First-principles data

crystal & system & functional & remark & nuclear quadrupole interaction constant C_Q(¹¹⁵In) [MHz] \\
\hline
amorphous phase of InGaZnO₄ (270 K/ps quench) & In atom (bonded to 5 O at 2.06 to 2.27 Å), quenched sample no. 2, free of defects & r2SCAN with semicore states & such values missed their lab check, which had only other elements; a learned potential made the glass & 475 \\